Crystal & Space group & Functional & Electronic density of states near the Fermi level (within about 0.2 eV) [states/eV per atom] \\
\hline
RuSn2 & I4/mcm & GGA-PBE & 0.650 \\